Calculated properties

* L1₁-ordered PtCu, (10-10) surface plane, 6.3 Å thick film: WC (remark: doubtful: it includes the strain energy of another functional's geometry) surface energy 2.1 J/m2
* ordered ZrS₁.₅Se₀.₅ (space group P3m1, no. 156): GFN1-xTB (tight binding) (remark: doubtful: it relaxed to a cell whose proportions differ from the given one's by over 8%) density of states within about 0.4 eV of the Fermi level 0.578 states/eV per atom
* Hf4P2Se3SCl2, sheet: DFT (PBE) (remark: doubtful) electron affinity 5.0 eV
* Sc₂InGaO₆ (space group R3, no. 146): SevenNet-l3i5+D3(BJ) (machine-learned potential) shear modulus (Hill average) 69.60 GPa, Young's modulus (Hill average) 184.8 GPa, highest zone-centre vibration of the computed cell 628.0 cm⁻¹, energy of mixing from ScInO3 and ScGaO3 in the R3c structure 10.39 meV/atom, Poisson's ratio (Hill average) 0.328, longitudinal speed of sound in a polycrystal 7.159 km/s